MgO in Fm-3m, (110) surface, 14.9 Å film; LDA; electron affinity 2.89 eV; vs measured: MgO (Fm-3m): electron affinity = 0.85 eV
orthorhombic SiWO4 in Cmmm, #65; PBEsol; lattice constant a 6.352 Å; lattice constant b 6.591 Å; lattice constant c 2.678 Å; density 8.175 g/cm³; mean distance to the nearest neighbour 1.811 Å; shortest distance between two atoms 1.767 Å
tetragonal copper(II) selenide in P4/nmm, #129, neutral native Se interstitial (Se(i)), supercell of 32 atoms, under selenium-rich conditions; PBE+D3(BJ); defect formation energy 0.96 eV
orthorhombic In2SeS in Pmn2_1, #31; PET-OMat-S (machine-learned potential) (remark: doubtful: it relaxed to a cell whose proportions differ from the given one's by over 8%); shear modulus (Hill average) 13.43 GPa; Young's modulus (Hill average) 32.35 GPa; Poisson's ratio (Hill average) 0.205; longitudinal speed of sound in a polycrystal 2.670 km/s; transverse speed of sound in a polycrystal 1.627 km/s; elastic Debye temperature 176.4 K
ZrP2 in Pnma, (010) surface, 5.2 Å film; LDA; density of states within about 0.2 eV of the Fermi level 0.253 states/eV per atom
orthorhombic PtPb4 in Ccce, #68; PET-OMAD-S (machine-learned potential); energy of formation -0.11 eV/atom
trigonal Ga3AsSb2 in P3m1, #156, N substitutional on As (N(As)), substitution level 1/4; PBE; substitution energy 2.01 eV
orthorhombic HfSn3O8(010) in Cmmm, #65, slab thickness = 10.3 Å; PBE; ionization energy 7.11 eV
rhombohedral ScGaO3 in R3c, #161, neutral vacant Sc site (Va(Sc)), 40-atom cell, μi = μi(pure element); PBEsol; defect formation energy 13.62 eV
ThCr2Si2-type BaRh2As2; rev-vdW-DF2; energy of formation -0.69 eV/atom
monoclinic BaC2N2S2 in C2/c, #15; r2SCAN; calculated widest gap near the Fermi level 4.351 eV; calculated gap between filled and empty levels 4.351 eV
TaTiRu2 in Pmma, (100) surface, 4.4 Å film; PBEsol; mean distance to the nearest neighbour 2.522 Å; distance between the film's outermost nuclei 2.131 Å; shortest distance between two atoms 2.511 Å
YScAl2N4 in P1; MACE-MPA-0 (machine-learned potential); volume 11.4 Å³/atom
orthorhombic TiNbO4 in F222, #22; HSE03; net moment 0.11 μB/atom
tetragonal InGaN2 in I-42d, #122, Pb substitutional on Ga (Pb(Ga)), substitution level 1/8; PBEsol; substitution energy 3.34 eV
YScInN3 in P3m1, (11-20) surface, 5.0 Å film; r2SCAN; ionization energy 3.63 eV
pyrite palladium diselenide; optB88-vdW; density of states within about 0.4 eV of the Fermi level 0.553 states/eV per atom
beta-Sn3N4 in P63/m, (0001) surface, 6.9 Å film; PBE; mean distance to the nearest neighbour 2.011 Å; distance between the film's outermost nuclei 5.963 Å; shortest distance between two atoms 1.974 Å
rock-salt PbSe in Fm-3m, (110) surface, 4.4 Å film; PBE; ionization energy 4.81 eV
tetragonal ZrMo2 in I4_1/amd, #141, Nb substitutional on Zr (Nb(Zr)), -0.8% biaxial strain in the (001) plane, 1/8 doping; PBEsol; lattice constant a 5.282 Å; lattice constant c 7.568 Å; mean distance from the doped site to its 16 nearest neighbours 3.132 Å; change in volume per atom -0.472 %
orthorhombic MnFe3(010) in Cmmm, #65, slab thickness = 3.9 Å; PBEsol (remark: doubtful); net moment 1.65 μB/atom
rhombohedral InGa2AlP4 in R3m, #160; PBEsol; lattice constant a 3.924 Å; lattice constant c 38.60 Å
trigonal YAgMg in P31m, #157; r2SCAN; density of states within about 0.4 eV of the Fermi level 0.809 states/eV per atom
monoclinic Ga2AlInO6 in Cm, #8; PBEsol; calculated band gap 2.01 eV
AuAlTe2 in P3m1; PBEsol; energy of formation -0.13 eV/atom
monoclinic RbAgHfTe3(010) in P2_1/m, #11, slab thickness = 12.5 Å; PBEsol; ionization energy 4.69 eV
monoclinic Sr2HfRuO6 in C2/m, #12; PBE; lattice constant a 9.871 Å; lattice constant b 5.700 Å; lattice constant c 5.740 Å
hexagonal LuYIr6BC3 in P-6m2, #187; PBE (remark: doubtful: the cell and its end members may not have kept one structure); energy of mixing from LuYIr6B4 and LuYIr6C4 in the P6/mmm structure -3.478 meV/atom
hexagonal WMoS2Te2 in P-6m2, #187, I substitutional on Te (I(Te)), I doping level: 12.5%; rev-vdW-DF2; lattice constant a 3.357 Å; lattice constant c 13.06 Å; mean distance from the doped site to its 3 nearest neighbours 2.743 Å; change in volume per atom -0.304 %
In3GaSe3S in Pm, sheet, 1 layer; PBE+D3(BJ); cleavage energy 0.30 J/m2
tetragonal SrRh2Ge2(101) in I4/mmm, #139, slab thickness = 7.9 Å; r2SCAN; density of states within about 0.2 eV of the Fermi level 0.662 states/eV per atom
orthorhombic FeCo2Pt in Pmmm, #47; EAM (force field); lowest optical phonon at the zone centre (negative if imaginary) 75.05 cm⁻¹